Simulation summary

crystal  space group  case  method  average volume per atom [A^3/atom]
RbHI₂  No. 140  -  HSE06  39.5
PtS6F2  C2/m  -  rVV10  20.3
AgInSTe  No. 24  -  r2SCAN  28.9
stannite Cu₂CdSnS₄  -  uniaxial [100] strain of +2.4%  PBEsol  20.8
CdHgS₂  No. 160  -  Stillinger-Weber (force field)  25.0
La₇In  No. 225  -  MS0  33.3
Cd₃Zn₃S₂Se₄  No. 156  uniaxial [1-100] strain of -1.6%  r²SCAN+D3(BJ)-ATM  24.1
InGaPSb  No. 160  -  r2SCAN  27.3
HgInAt₄  No. 82  -  PBEsol  44.3
Al3GaC2O2  Fmm2  -1.6% uniaxial strain along [010]  r2SCAN  11.3
Ti2Nb2N3  C2/m  -  MACE-MPA-0 (machine-learned potential)  11.3
InAlN₂  No. 122  -  BEEF-vdW  13.1